Relaxed structures from a DFT study of RuCp2 adsorbed on bare TiN(111), ending in Ti

They can include metastable forms and reference structures, such as a clean host or a free molecule. Learned potentials proposed many of the starting structures, and made any amorphous part.

A slab (C10H10N36O12RuTi48, net moment 1.8 μB), relaxed in r2SCAN+rVV10 with the first 48 atoms held:
117
Lattice="10.3475 0 0 -5.1737 8.9612 0 0 0 29" pbc="T T F"
O 1.725 0 5
O 6.898 0 5
O -0.862 1.494 5
O 4.311 1.494 5
O 1.725 2.987 5
O 6.898 2.987 5
O -0.862 4.481 5
O 4.311 4.481 5
O -3.449 5.974 5
O 1.725 5.974 5
O -0.862 7.468 5
O 4.311 7.468 5
Ti 3.449 0 5.95
Ti 8.623 0 5.95
Ti 0.862 1.494 5.95
Ti 6.036 1.494 5.95
Ti -1.725 2.987 5.95
Ti 3.449 2.987 5.95
Ti 0.862 4.481 5.95
Ti 6.036 4.481 5.95
Ti -1.725 5.974 5.95
Ti 3.449 5.974 5.95
Ti -4.311 7.468 5.95
Ti 0.862 7.468 5.95
N 0 0 7.17
N 5.174 0 7.17
N 2.587 1.494 7.17
N 7.761 1.494 7.17
N 0 2.987 7.17
N 5.174 2.987 7.17
N -2.587 4.481 7.17
N 2.587 4.481 7.17
N 0 5.974 7.17
N 5.174 5.974 7.17
N -2.587 7.468 7.17
N 2.587 7.468 7.17
Ti 1.725 0 8.389
Ti 6.898 0 8.389
Ti -0.862 1.494 8.389
Ti 4.311 1.494 8.389
Ti 1.725 2.987 8.389
Ti 6.898 2.987 8.389
Ti -0.862 4.481 8.389
Ti 4.311 4.481 8.389
Ti -3.449 5.974 8.389
Ti 1.725 5.974 8.389
Ti -0.862 7.468 8.389
Ti 4.311 7.468 8.389
N 8.631 0.002 9.625
N 0.862 1.491 9.622
N 6.039 1.492 9.63
N 3.44 2.989 9.621
N 8.618 2.991 9.625
N 0.848 4.486 9.622
N 6.036 4.484 9.621
N -1.726 5.976 9.635
N 3.447 5.979 9.624
N -4.296 7.467 9.629
N 0.865 7.472 9.632
N -1.716 8.96 9.632
Ti 5.165 2.97 10.829
Ti 5.176 5.985 10.844
Ti 5.187 0.017 10.886
Ti 2.584 1.481 10.863
Ti 7.759 1.472 10.855
Ti -0.011 2.97 10.85
Ti 2.554 4.489 10.851
Ti 7.734 4.495 10.883
Ti -0.007 5.989 10.873
Ti -2.56 7.449 10.895
Ti 2.597 7.466 10.867
Ti -5.16 8.955 10.873
N 6.885 2.998 12.047
N 4.285 4.482 12.005
N 6.893 0.026 12.107
N -0.845 1.474 12.083
N 4.324 1.497 12.092
N 1.714 2.978 12.05
N -0.865 4.475 12.071
N -3.427 5.983 12.13
N 1.723 5.998 12.062
N -0.852 7.462 12.12
N 4.322 7.474 12.082
N -3.434 8.95 12.092
Ti 8.617 0.001 13.183
Ti 0.875 1.564 13.219
Ti -1.706 2.962 13.247
Ti 3.491 3.002 13.171
Ti 0.878 4.496 13.214
Ti 3.465 5.982 13.199
Ti -4.294 7.49 13.197
Ti 0.877 7.497 13.189
Ti -1.717 8.958 13.197
Ti 6.05 1.641 13.293
Ti 5.972 4.529 13.26
Ti -1.679 5.865 13.345
C -0.026 2.969 14.802
C 4.547 4.849 14.861
C 4.674 3.3 14.968
C -0.065 4.517 15.044
H 3.639 2.822 15.126
H 0.889 2.467 15.216
Ru 7.454 3.939 15.224
H 0.979 4.966 15.187
H 3.569 5.247 15.232
C -1.234 2.534 15.629
C 5.711 5.305 15.697
H 8.991 1.474 15.831
H 5.812 6.363 15.923
C 5.595 3.057 16.112
C -1.008 4.748 16.157
H 5.628 2.101 16.622
C -1.457 3.501 16.684
C 5.989 4.297 16.696
H -1 5.679 16.709
H -1.785 3.285 17.692
H 6.326 4.466 17.709

A slab (C10H10N36O12RuTi48, net moment 2 μB), relaxed in r2SCAN+rVV10 with the first 48 atoms held:
117
Lattice="10.3475 0 0 -5.1737 8.9612 0 0 0 29" pbc="T T F"
O 1.725 0 5
O 6.898 0 5
O -0.862 1.494 5
O 4.311 1.494 5
O 1.725 2.987 5
O 6.898 2.987 5
O -0.862 4.481 5
O 4.311 4.481 5
O -3.449 5.974 5
O 1.725 5.974 5
O -0.862 7.468 5
O 4.311 7.468 5
Ti 3.449 0 5.95
Ti 8.623 0 5.95
Ti 0.862 1.494 5.95
Ti 6.036 1.494 5.95
Ti -1.725 2.987 5.95
Ti 3.449 2.987 5.95
Ti 0.862 4.481 5.95
Ti 6.036 4.481 5.95
Ti -1.725 5.974 5.95
Ti 3.449 5.974 5.95
Ti -4.311 7.468 5.95
Ti 0.862 7.468 5.95
N 0 0 7.17
N 5.174 0 7.17
N 2.587 1.494 7.17
N 7.761 1.494 7.17
N 0 2.987 7.17
N 5.174 2.987 7.17
N -2.587 4.481 7.17
N 2.587 4.481 7.17
N 0 5.974 7.17
N 5.174 5.974 7.17
N -2.587 7.468 7.17
N 2.587 7.468 7.17
Ti 1.725 0 8.389
Ti 6.898 0 8.389
Ti -0.862 1.494 8.389
Ti 4.311 1.494 8.389
Ti 1.725 2.987 8.389
Ti 6.898 2.987 8.389
Ti -0.862 4.481 8.389
Ti 4.311 4.481 8.389
Ti -3.449 5.974 8.389
Ti 1.725 5.974 8.389
Ti -0.862 7.468 8.389
Ti 4.311 7.468 8.389
N 3.441 0.002 9.622
N 8.617 -0.001 9.626
N 0.864 1.499 9.623
N 6.04 1.499 9.631
N -1.716 2.989 9.626
N 3.46 2.991 9.633
N 0.88 4.485 9.628
N 6.038 4.48 9.631
N -1.727 5.974 9.624
N 3.45 5.978 9.634
N 0.865 7.468 9.621
N 6.024 7.467 9.621
Ti 5.165 0.019 10.832
Ti 10.336 0.017 10.85
Ti 0.003 5.963 10.842
Ti 2.586 1.508 10.861
Ti 7.761 1.514 10.858
Ti 0.017 2.995 10.875
Ti 5.189 2.973 10.885
Ti -2.577 4.485 10.866
Ti 2.616 4.501 10.893
Ti 5.169 5.958 10.874
Ti -2.619 7.462 10.852
Ti 2.562 7.459 10.884
N -0.883 7.47 11.998
N 1.713 8.954 12.049
N 1.715 0.015 12.052
N -0.844 1.517 12.08
N 4.324 1.493 12.094
N 1.741 3.002 12.092
N 6.894 2.967 12.111
N -0.851 4.479 12.081
N 4.323 4.49 12.118
N 1.747 5.973 12.13
N 6.901 5.953 12.061
N 4.31 7.481 12.073
Ti 0.877 1.436 13.219
Ti -1.726 3 13.183
Ti 3.456 2.998 13.194
Ti 0.881 4.475 13.195
Ti 6.048 4.467 13.189
Ti -1.703 5.99 13.198
Ti -4.295 7.457 13.212
Ti -1.678 8.951 13.177
Ti 8.647 0.042 13.253
Ti 6.053 1.359 13.296
Ti 3.502 6.096 13.347
Ti 0.799 7.43 13.266
C 10.323 0.018 14.807
C -0.658 7.175 14.858
C 5.103 7.428 15.036
C -0.51 8.724 14.97
H 3.638 0.265 15.121
H 0.896 0.51 15.218
H -1.632 6.781 15.24
H 6.144 6.977 15.186
Ru 2.266 8.04 15.223
C 9.121 0.453 15.642
C 0.509 6.708 15.691
H 9.007 1.511 15.855
H 0.593 5.649 15.923
C 4.147 7.191 16.138
C 0.415 8.957 16.111
H 5.632 0.951 16.621
H 4.141 6.252 16.678
C 0.796 7.712 16.693
C 3.714 8.436 16.684
H 1.122 7.537 17.709
H 3.388 8.641 17.695

A slab (C10H10N36O12RuTi48), relaxed in rev-vdW-DF2 with the first 48 atoms held:
117
Lattice="10.362 0 0 -5.181 8.9737 0 0 0 29.0406" pbc="T T F"
O 1.727 0 5.007
O 6.908 0 5.007
O -0.863 1.496 5.007
O 4.317 1.496 5.007
O 1.727 2.991 5.007
O 6.908 2.991 5.007
O -0.863 4.487 5.007
O 4.317 4.487 5.007
O -3.454 5.982 5.007
O 1.727 5.982 5.007
O -0.863 7.479 5.007
O 4.317 7.479 5.007
Ti 3.454 0 5.958
Ti 8.635 0 5.958
Ti 0.863 1.496 5.958
Ti 6.045 1.496 5.958
Ti -1.727 2.991 5.958
Ti 3.454 2.991 5.958
Ti 0.863 4.487 5.958
Ti 6.045 4.487 5.958
Ti -1.727 5.982 5.958
Ti 3.454 5.982 5.958
Ti -4.317 7.479 5.958
Ti 0.863 7.479 5.958
N 0 0 7.18
N 5.181 0 7.18
N 2.591 1.496 7.18
N 7.772 1.496 7.18
N 0 2.991 7.18
N 5.181 2.991 7.18
N -2.591 4.487 7.18
N 2.591 4.487 7.18
N 0 5.982 7.18
N 5.181 5.982 7.18
N -2.591 7.479 7.18
N 2.591 7.479 7.18
Ti 1.727 0 8.401
Ti 6.908 0 8.401
Ti -0.863 1.496 8.401
Ti 4.317 1.496 8.401
Ti 1.727 2.991 8.401
Ti 6.908 2.991 8.401
Ti -0.863 4.487 8.401
Ti 4.317 4.487 8.401
Ti -3.454 5.982 8.401
Ti 1.727 5.982 8.401
Ti -0.863 7.479 8.401
Ti 4.317 7.479 8.401
N 8.644 0.004 9.639
N 0.864 1.492 9.636
N 6.047 1.492 9.643
N 3.445 2.993 9.635
N 8.63 2.995 9.639
N 0.849 4.492 9.635
N 6.045 4.491 9.635
N -1.729 5.985 9.647
N 3.453 5.988 9.638
N -4.301 7.478 9.643
N 0.866 7.482 9.645
N -1.719 8.972 9.645
Ti 5.172 2.976 10.84
Ti 5.192 0.014 10.898
Ti 2.588 1.483 10.881
Ti 7.77 1.477 10.872
Ti -0.007 2.977 10.863
Ti 2.56 4.496 10.863
Ti 7.747 4.499 10.896
Ti -0.007 5.998 10.888
Ti 5.185 5.993 10.861
Ti -2.563 7.462 10.908
Ti 2.6 7.481 10.879
Ti -5.167 8.967 10.888
N 4.29 4.487 12.038
N 6.902 0.028 12.139
N -0.848 1.477 12.103
N 4.332 1.497 12.112
N 1.72 2.986 12.072
N 6.896 3 12.072
N -0.864 4.485 12.089
N -3.432 5.995 12.149
N 1.722 6.004 12.086
N -0.853 7.47 12.148
N 4.33 7.486 12.107
N -3.44 8.963 12.124
Ti 8.633 0.001 13.198
Ti 0.866 1.57 13.232
Ti 3.493 2.996 13.179
Ti 0.874 4.493 13.225
Ti 3.475 5.997 13.202
Ti -4.303 7.494 13.213
Ti 0.875 7.499 13.199
Ti -1.72 8.973 13.209
Ti 6.052 1.633 13.291
Ti -1.702 2.98 13.255
Ti 5.989 4.528 13.261
Ti -1.687 5.877 13.346
C -0.035 2.964 14.823
C 4.608 4.98 14.882
C 4.692 3.434 14.997
H 3.638 2.979 15.145
C -0.069 4.512 15.073
H 0.89 2.453 15.232
H 0.985 4.972 15.191
H 3.611 5.398 15.224
Ru 7.474 3.976 15.257
C -1.247 2.528 15.65
C 5.765 5.422 15.729
H 8.976 1.46 15.842
H 5.915 6.487 15.939
C 5.592 3.171 16.159
C -0.993 4.74 16.204
H 5.595 2.214 16.683
C -1.46 3.488 16.721
C 6.022 4.411 16.735
H -0.981 5.675 16.767
H -1.793 3.263 17.734
H 6.368 4.58 17.754

A slab (C10H10N36O12RuTi48), relaxed in vdW-DF2 with the first 48 atoms held:
117
Lattice="10.6041 0 0 -5.3021 9.1834 0 0 0 29.7192" pbc="T T F"
O 1.768 0 5.124
O 7.069 0 5.124
O -0.883 1.531 5.124
O 4.418 1.531 5.124
O 1.768 3.061 5.124
O 7.069 3.061 5.124
O -0.883 4.592 5.124
O 4.418 4.592 5.124
O -3.535 6.122 5.124
O 1.768 6.122 5.124
O -0.883 7.653 5.124
O 4.418 7.653 5.124
Ti 3.534 0 6.098
Ti 8.837 0 6.098
Ti 0.883 1.531 6.098
Ti 6.186 1.531 6.098
Ti -1.768 3.061 6.098
Ti 3.534 3.061 6.098
Ti 0.883 4.592 6.098
Ti 6.186 4.592 6.098
Ti -1.768 6.122 6.098
Ti 3.534 6.122 6.098
Ti -4.418 7.653 6.098
Ti 0.883 7.653 6.098
N 0 0 7.348
N 5.302 0 7.348
N 2.651 1.531 7.348
N 7.953 1.531 7.348
N 0 3.061 7.348
N 5.302 3.061 7.348
N -2.651 4.592 7.348
N 2.651 4.592 7.348
N 0 6.122 7.348
N 5.302 6.122 7.348
N -2.651 7.653 7.348
N 2.651 7.653 7.348
Ti 1.768 0 8.597
Ti 7.069 0 8.597
Ti -0.883 1.531 8.597
Ti 4.418 1.531 8.597
Ti 1.768 3.061 8.597
Ti 7.069 3.061 8.597
Ti -0.883 4.592 8.597
Ti 4.418 4.592 8.597
Ti -3.535 6.122 8.597
Ti 1.768 6.122 8.597
Ti -0.883 7.653 8.597
Ti 4.418 7.653 8.597
N 8.844 0.004 9.857
N 0.882 1.53 9.86
N 6.189 1.531 9.863
N -1.77 3.066 9.862
N 3.525 3.063 9.858
N 0.868 4.596 9.861
N 6.189 4.595 9.858
N -1.768 6.122 9.873
N 3.533 6.124 9.859
N -4.404 7.65 9.864
N 0.883 7.655 9.864
N -1.762 9.181 9.864
Ti 5.31 0.024 11.137
Ti 2.641 1.514 11.133
Ti 7.953 1.514 11.111
Ti -0.01 3.046 11.127
Ti 5.292 3.05 11.088
Ti 2.619 4.6 11.118
Ti -0.011 6.138 11.145
Ti 5.299 6.127 11.104
Ti 2.659 7.65 11.121
Ti -5.287 9.177 11.135
Ti 7.93 4.604 11.167
Ti -2.619 7.633 11.156
N 4.381 4.591 12.336
N 7.064 0.024 12.399
N -0.868 1.516 12.389
N 4.429 1.529 12.387
N 1.755 3.048 12.357
N 7.054 3.067 12.355
N -0.879 4.586 12.397
N -3.517 6.136 12.436
N 1.762 6.147 12.366
N -0.871 7.649 12.421
N 4.433 7.661 12.376
N -3.521 9.175 12.4
Ti 3.57 3.045 13.48
Ti 0.917 4.607 13.538
Ti 3.561 6.16 13.509
Ti -4.398 7.686 13.506
Ti 0.895 7.687 13.492
Ti -1.757 9.176 13.512
Ti 3.528 9.182 13.489
Ti 0.88 1.6 13.554
Ti 6.21 1.638 13.578
Ti 8.829 3.045 13.592
Ti 6.125 4.634 13.578
Ti -1.74 6 13.696
C -0.008 3.058 15.218
C 4.752 5.215 15.286
C 4.74 3.675 15.383
H 3.694 3.252 15.497
C 0.109 4.603 15.495
H 3.756 5.679 15.54
H 0.871 2.471 15.592
Ru 7.678 4.181 15.576
H 1.156 4.986 15.632
C -1.233 2.704 16.073
C 5.847 5.615 16.223
H 9.174 1.661 16.289
C 5.622 3.34 16.54
H 6.03 6.653 16.471
C -0.815 4.909 16.607
H 5.633 2.364 17.007
C -1.41 3.717 17.099
C 6.112 4.532 17.139
H -0.772 5.846 17.146
H -1.821 3.557 18.086
H 6.536 4.626 18.128
